1. W (110), bare, MoO2Br2 adsorbed on a full inhibitor layer of (dimethylamino)trimethylsilane (bound by SiMe3(NMe2) → SiC5H14N* + ½ H2; 2.0 per nm²), less one molecule per cell,, 1.48 nm² surface unit cell: transition-state theory on optB88-vdW//r2SCAN+rVV10 (remark: not checked against measurements; with estimated vibrations) Arrhenius activation energy of molecular desorption (400 °C) 4.65 eV, log10 of the rate constant of molecular desorption in s⁻¹ (250 °C) -25.7, log10 of the rate constant of molecular desorption in s⁻¹ (400 °C) -15.7, log10 of the rate constant of molecular desorption in s⁻¹ (550 °C) -9.4
2. amorphous HfO₂ surface bearing 6.7 OH groups per nm², tricarbonyl(cycloheptatriene)molybdenum adsorbed, supercell area 1.19 nm², p_gas = 10 Pa: transition-state theory on rev-vdW-DF2//r2SCAN+rVV10 (remark: not checked against measurements; one patch of a glass that a learned potential made) log10 of the equilibrium fractional coverage by the intact molecule, ignoring reactions (250 °C) -5.8
3. Cu (111), bare, dimethylbis(methylcyclopentadienyl)hafnium adsorbed on a full inhibitor layer of aniline (bound by aniline → C6H6N* + ½ H2; 5.4 per nm²), less one molecule per cell,, 1.48 nm² surface unit cell: r2SCAN+rVV10 shortest distance from the molecule's Hf to an inhibitor's H 3.33 Å, height of the precursor's Hf above the undisturbed layer's top heavy atom 3.7 Å, net Bader charge of the adsorbed molecule 0.00 e
4. bare TiN(100), reaction Mo(CO)6 → Mo(CO)5* + CO* at a full inhibitor layer of trimethoxy(propyl)silane (bound by Si(nPr)(OMe)3 → SiC5H13O2* + CH3O*; 1.7 per nm²), 1.78 nm² cell, gas at 10 Pa: transition-state theory on optB88-vdW//r2SCAN+rVV10 (remark: not checked against measurements; an unconfirmed saddle; with estimated vibrations) log10 of the rate constant of the reaction from the adsorbed state in s⁻¹ (250 °C) 4.8
5. amorphous SiO₂ surface bearing 4.1 OH groups per nm², TiI4 adsorbed on a full inhibitor layer of (dimethylamino)trimethylsilane (bound by SiMe3(NMe2) + H* → SiC3H9* + C2H7N; 2.8 per nm²), 1.45 nm² surface unit cell: ωB97M-V//r2SCAN+rVV10 (remark: not checked against measurements; one patch of a glass that a learned potential made; the slab has a lower form) molecular adsorption energy (negative if bound) -0.56 eV
6. Ru (0001), bare, reaction [C6H17N2Si]* + Ru(acac)3 → acac* + [C6H17N2Si]Ru(acac)2* (Ru(acac)3 = tris(acetylacetonato)ruthenium) at a full inhibitor layer of bis(dimethylamino)dimethylsilane (bound by SiMe2(NMe2)2 → SiC6H17N2* + ½ H2; 1.9 per nm²), 1.57 nm² surface unit cell: rev-vdW-DF2//r2SCAN+rVV10 (remark: not checked against measurements; from a constrained structure, not a true saddle) transition-state energy (relative to the separated reactants) 2.55 eV, activation barrier (from the adsorbed state) 3.50 eV
7. NH₂/NH-terminated amorphous Si₃N₄ (4.3 NH₂/nm², 4.3 NH/nm²), reaction [C2H5S2]* + Ru(tmm)(CO)3 → [C2H5S2]Ru(tmm)(CO)2* + CO (Ru(tmm)(CO)3 = tricarbonyl(trimethylenemethane)ruthenium) at a full inhibitor layer of 1,2-ethanedithiol (bound by ethanedithiol + NH2* → C2H5S2* + NH3; 3.4 per nm²), supercell area 1.16 nm², p_gas = 10 Pa: transition-state theory on ωB97M-V//r2SCAN+rVV10 (remark: not checked against measurements; an unconfirmed saddle; its edge-sharing tetrahedra may be unusually reactive; one patch of a glass that a learned potential made; the reference layer relaxed to a lower form; the slab has a lower form; with estimated vibrations) log10 of the reverse rate constant in s⁻¹ (250 °C) 1.9, log10 of the reaction probability per collision (250 °C) -14.5